DFT results

HSE06 run on Cs2HfO3 (Cmcm) finished: calculated VBM–CBM gap = 5.43 eV
GW (G0W0 from HSE06) run on pyrochlore-type Sc2Si2O7, start: HSE06 finished: calculated VBM–CBM gap = 7.22 eV
r2SCAN run on Sn2CoTb (No. 11) (remark: 4f levels left out) finished: calculated VBM–CBM gap = 0.00 eV
r2SCAN run on MgAgAs-type BiPtPr (remark: 4f levels left out) finished: calculated VBM–CBM gap = 0.00 eV
r2SCAN+rVV10 run on BiTl2Rb (No. 225) finished: calculated VBM–CBM gap = 0.00 eV
HSE06 run on NdSb3Te6 (No. 160) (remark: 4f levels left out) finished: calculated VBM–CBM gap = 0.67 eV
r2SCAN run on ZnSc3C (No. 221) finished: calculated VBM–CBM gap = 0.00 eV
OFR2 run on CrW7 (No. 229) finished: calculated VBM–CBM gap = 0.00 eV